First-principles data

Compound, Symmetry, Theory, Result
NiAl2, P-62m, r2SCAN meta-GGA, net magnetic moment μ 0.00 μB per atom
cesium strontium trifluoride (CsSrF3), Pnma, HSE06 hybrid DFT, calculated minimum direct band gap 8.51 eV